Calculated properties

Formula & Symmetry & System & Functional & Remark & Highest phonon wavenumber at q = 0 (without LO–TO splitting) [cm^-1] \\
\hline
AgLiClBr & P3m1 & +1% biaxial strain in the (10-10) plane & DFT (PBE) & without LO-TO splitting & 269 \\
GaAl2Sb3 & P3m1 & -2.4% uniaxial strain along [0001] & DFT (PBE) & without LO-TO splitting & 323 \\
BiPtLa & F$\bar{4}$3m & same cell size and shape as LuPtBi & DFT (LDA) & without LO-TO splitting & 176 \\
Al$_5$P$_3$As$_2$ & R3m & - & GFN1-xTB (tight binding) & without LO-TO splitting & 426 \\